Calculated properties

r²SCAN run on intermetallic Ru2Co2CuAl3 (P2/m), +3% biaxial strain in the (001) plane finished: mean density of states in a window of roughly ±0.2 eV centred on EF = 0.884 states/eV per atom
PBEsol run on rhodium aluminide (RhAl) (Pm-3m), on the lattice of RhIn finished: mean density of states in a window of roughly ±0.2 eV centred on EF = 0.421 states/eV per atom, average Fermi velocity = 3.819 10⁵ m/s, VRH shear modulus G = 40.76 GPa, E_VRH = 101.6 GPa, elastic stiffness coefficient c11 = 110.6 GPa, elastic stiffness coefficient c12 = 44.61 GPa
LDA run on indium (In) (I4_1/amd) finished: mean density of states in a window of roughly ±0.2 eV centred on EF = 0.508 states/eV per atom, average Fermi velocity = 13.60 10⁵ m/s
optB88-vdW run on NbZr3Si2Ge2 (Pm) finished: mean density of states in a window of roughly ±0.2 eV centred on EF = 0.446 states/eV per atom
r²SCAN run on hcp Sn (P63/mmc), at 3 GPa finished: mean density of states in a window of roughly ±0.2 eV centred on EF = 0.467 states/eV per atom
PBEsol run on ScTaC2 (scandium tantalum carbide) (P6_3/mmc), on the lattice of ScTaN2 finished: mean density of states in a window of roughly ±0.2 eV centred on EF = 0.162 states/eV per atom
LDA run on intermetallic Fe2Co3Ni3 (Pmmm) finished: mean density of states in a window of roughly ±0.2 eV centred on EF = 0.950 states/eV per atom, degree of spin polarisation around EF = -30.40 %, maximum atom-resolved spin moment = 2.481 μB
LDA run on copper gallium sulfide (CuGaS2) (P4/mmm) finished: mean density of states in a window of roughly ±0.2 eV centred on EF = 0.355 states/eV per atom, average Fermi velocity = 7.297 10⁵ m/s
PBE run on Pt2Ni2SiGe3 (Pm) finished: mean density of states in a window of roughly ±0.2 eV centred on EF = 0.320 states/eV per atom
PBE run on Mn5NiSnGe (manganese nickel tin germanide) (Amm2) finished: mean density of states in a window of roughly ±0.2 eV centred on EF = 0.847 states/eV per atom, degree of spin polarisation around EF = 7.98 %, maximum atom-resolved spin moment = 2.039 μB
LDA run on Ru3Co (Pmm2) finished: mean density of states in a window of roughly ±0.2 eV centred on EF = 1.094 states/eV per atom, average Fermi velocity = 3.463 10⁵ m/s, maximum atom-resolved spin moment = 0.000 μB
PBE run on intermetallic Nb6PtPd (P4/mmm) finished: mean density of states in a window of roughly ±0.2 eV centred on EF = 1.036 states/eV per atom